Computed values

## α-cristobalite SiO2(101) slab bearing 4.9 single silanols (≡Si-OH) per square nanometer of surface, loss peak (mostly the O-H stretch of hydrogen-bonded OH bonded to Ge; the higher in wavenumber of 2 such) in the infrared difference spectrum (after less before, reacting groups only, field normal to the surface, 20 cm-1 line width) of the step Ge-O-H* + HfCl4 → Ge-O-HfCl3* + HCl (earlier: GeCl4 binds at O-H and loses Cl as HCl, then H2O replaces the grafted group's Cl with OH, releasing HCl (three times)), supercell cross-section 1.6 nm²
r2SCAN+rVV10 results
remark: not checked against measurements; the product may have lower forms
integrated IR intensity of a single line as high as the loss peak, per cell: 21 km/mol